Simulation summary

We ran r²SCAN+rVV10 on a surface O atom (bonded to Ga, Zn and In, and to Al of the adsorbate; 1.9 Å below the adsorbate-free surface's top heavy atom) beside reacted AlMe3 (split into C2H6Al (on O and Zn) and CH3 (on In)) on pristine am-InGaZnO4 surface (adsorption density 0.86 nm⁻²) (remark: one small patch, and a learned potential made the glass; other products may be lower) and found that its O–Ga bond length is 1.90 Å, its O–Zn bond length is 2.03 Å, its O–In bond length is 2.32 Å and its O–Al bond length to the adsorbate is 1.81 Å.